Simulation summary

According to r2SCAN+rVV10, Cd2Se3S [P21] has a strongest Raman line above 50 cm⁻¹ of 277 cm⁻¹, a scattering efficiency of the strongest Raman line above 50 cm⁻¹ of 3096.2 10⁻⁹ per cm and steradian, a scattering efficiency of all the Raman lines above 50 cm⁻¹, longitudinal ones aside of 9288.8 10⁻⁹ per cm and steradian, a share of the strongest Raman line in the spectrum's area of 33 % and a highest vibration at Γ, without the longitudinal shift of 380 cm⁻¹.
At the r2SCAN level, TaBO4 [I41/amd] (remark: with a line 67% as strong at 569 cm⁻¹) shows a strongest Raman line above 50 cm⁻¹ of 982 cm⁻¹.
According to r2SCAN, rhombohedral ZnZr6Cl12 [R-3] has a strongest Raman line above 50 cm⁻¹ of 257 cm⁻¹, a scattering efficiency of the strongest Raman line above 50 cm⁻¹ of 31954.3 10⁻⁹ per cm and steradian, a scattering efficiency of all the Raman lines above 50 cm⁻¹, longitudinal ones aside of 177083 10⁻⁹ per cm and steradian, a share of the strongest Raman line in the spectrum's area of 18 % and a highest vibration at Γ, without the longitudinal shift of 328 cm⁻¹.